Calculated properties

Within r²SCAN + SOC, p-type conduction in BaCaGeO4 in P21/m is found to have a Seebeck coefficient at 600 K (doping 1e+18 per cm³) of 752 μV/K, a Seebeck coefficient at 600 K (doping 1e+19 per cm³) of 554 μV/K, a Seebeck coefficient at 600 K (doping 1e+20 per cm³) of 355 μV/K and a Seebeck coefficient at 600 K (doping 1e+21 per cm³) of 150 μV/K.

Within r²SCAN + SOC, p-type conduction in Ca2Ge7O16 in P-4b2 (remark: The holes are so heavy that they may hop rather than move in bands, which the calculation assumes) is found to have a Seebeck coefficient at 600 K (doping 1e+18 per cm³) of 826 μV/K, a Seebeck coefficient at 600 K (doping 1e+19 per cm³) of 627 μV/K, a Seebeck coefficient at 600 K (doping 1e+20 per cm³) of 429 μV/K and a Seebeck coefficient at 600 K (doping 1e+21 per cm³) of 235 μV/K.

Within HSE06 + SOC, p-type conduction in Rb2S3 in Cmc21 is found to have a Seebeck coefficient at 600 K (doping 1e+18 per cm³) of 753 μV/K, a Seebeck coefficient at 600 K (doping 1e+19 per cm³) of 555 μV/K, a Seebeck coefficient at 600 K (doping 1e+20 per cm³) of 356 μV/K and a Seebeck coefficient at 600 K (doping 1e+21 per cm³) of 157 μV/K.

Within r²SCAN + SOC, electrons in SrZr(BO3)2 in R-3 is found to have a Seebeck coefficient at 600 K (doping 1e+18 per cm³) of -778 μV/K, a Seebeck coefficient at 600 K (doping 1e+19 per cm³) of -580 μV/K, a Seebeck coefficient at 600 K (doping 1e+20 per cm³) of -382 μV/K and a Seebeck coefficient at 600 K (doping 1e+21 per cm³) of -188 μV/K.